Simulation summary

Q: What does r²SCAN+rVV10 give for β-chromic arsenate?
A: The magnetic moment per atom is 0.00 μB per atom.

Task: estimate the r²SCAN+D4 result for H$_{18}$N$_{6}$S$_{7}$Sb$_{4}$Zn (P$\bar{1}$, No. 2).
Answer: magnetic moment per atom 0.00 μB per atom

Q: What does r²SCAN+rVV10 give for Ag$_{3}$BiTe$_{4}$ (R3m, No. 160)?
A: The magnetic moment per atom is 0.00 μB per atom.

Task: estimate the DFT (r2SCAN) result for Ca$_{7}$Hf$_{12}$O$_{32}$Pb (Cm, No. 8).
Answer: magnetic moment per atom 0.00 μB per atom

Task: estimate the DFT (r2SCAN) result for GeMn$_{5}$Si$_{2}$ (Amm2, No. 38).
Answer: magnetic moment per atom 1.79 μB per atom

Q: What does DFT (r2SCAN) give for Sr2Cu6P5 (I4/mmm)?
A: The magnetic moment per atom is 0.00 μB per atom.

Task: estimate the DFT (PBEsol) result for Cu$_{8}$Ge$_{3}$ (C2/m, No. 12).
Answer: magnetic moment per atom 0.00 μB per atom

Q: What does DFT (r2SCAN) give for AgCa$_{2}$Pd (P4/mmm, No. 123)?
A: The magnetic moment per atom is 0.00 μB per atom.

Task: estimate the DFT (r2SCAN) result for BiSb24As7S48 (Cm).
Answer: magnetic moment per atom 0.00 μB per atom

Task: estimate the r²SCAN+rVV10 result for CaCd2Sb2 (P-3m1).
Answer: magnetic moment per atom 0.00 μB per atom

Q: What does r²SCAN+rVV10 give for BaIn$_{2}$Y (P4/mmm, No. 123)?
A: The magnetic moment per atom is 0.00 μB per atom.

Task: estimate the r²SCAN+U result for CNi$_{16}$O$_{48}$Si$_{15}$ (P1, No. 1).
Answer: magnetic moment per atom 0.00 μB per atom